At the HSE06-D3(BJ)//r2SCAN+rVV10 level, the etch step *Ta + *OH + HCl(g) + H2O(g) → *Ta-Cl + H2O(g) + H2O(g) (HCl turning OH into H2O, with H2O as the proton's relay) on noncrystalline Ta2O5 surface with 4.7 OH per 100 Å² (r(Ta–O) 1.90, 1.90, 1.90, 2.04, 2.09 and 2.10 Å in the initial state, 1.27 nm² cell) (remark: not checked against measurements; a better way to the gas may need less; one patch of a glass that a learned potential made; the surface is metastable, as it has a lower form) shows a desorption energy of both gaseous products of 1.80 eV.